Computed values

[DFT-r2SCAN] Sr3Ir3Zn (Cmcm, no. 63): g(EF) = 0.54 per eV per atom
[DFT-r2SCAN] La2LuSi2 (P4/mbm, no. 127): unscreened intraband plasma energy = 2.34 eV, lowest plasmon frequency = 13.39 eV, absorptance averaged over the solar spectrum in the opaque limit = 49 %, VLT (10 nm film) = 25 %, spectral extent of optical hyperbolicity = 0.00 eV, mean imaginary part of the interband dielectric function from 800 to 2500 nm = 24
[r2SCAN+U] RbYMnWO6 (P2_1, no. 4): formation energy = -2.67 eV atom⁻¹
[DFT-r2SCAN] Zr5AgGe3 (P6_3/mcm, no. 193): average Zr Bader charge = 1.16 e, average Ag Bader charge = -0.79 e, average Ge Bader charge = -1.67 e
[DFT-r2SCAN] Li3Pa3USe8 (R-3m): calculated energy gap for the semiconducting spin direction = 2.37 eV
[DFT-r2SCAN] SrZn11 (I4_1/amd, no. 141): interband imaginary permittivity ε″ at 0.5 eV = 53, interband imaginary permittivity ε″ at 0.75 eV = 56, interband imaginary permittivity ε″ at 1 eV = 53, interband imaginary permittivity ε″ at 1.25 eV = 57, interband imaginary permittivity ε″ at 1.5 eV = 60, interband imaginary permittivity ε″ at 2 eV = 46
[r2SCAN+rVV10] NbS2ICl (P-1): calculated lowest direct bandgap = 1.76 eV, calculated band-gap energy (incl. SOC) = 1.58 eV
[DFT-r2SCAN] Ta3Mo (P2_1/m, no. 11): interband imaginary permittivity ε″ at 3 eV = 19, interband imaginary permittivity ε″ at 5 eV = 17